First-principles data

Formula & System & Theory & Remark & Result \\
\hline
O vacancy–NH complex near the amorphous SiO$_{2}$/amorphous InGaZnO$_{4}$ interface (model 2) & 6.6 Å deep in a-InGaZnO$_{4}$, measured from interface 1 & r2SCAN meta-GGA & one site in one model; the glass itself may hold the carrier; the passivant doesn't stay bonded at the defect; the same calculation in HSE06 missed its lab check & transition level above valence band of amorphous InGaZnO4 (+1/0) 0.10 eV \\
H interstitial near the amorphous Al$_{2}$O$_{3}$/amorphous InGaZnO$_{4}$ interface & on the a-Al$_{2}$O$_{3}$ side, 0.1 Å from interface 2, bonds: 1 O at charge +1, 1 Ga at charge -1 & TASK & one site in one model; a metastable level in HSE06; the H stays a proton, with its electrons on the stack's own atoms; the same calculation in HSE06 missed its lab check & transition level above valence band of amorphous InGaZnO4 (0/-1) 1.85 eV \\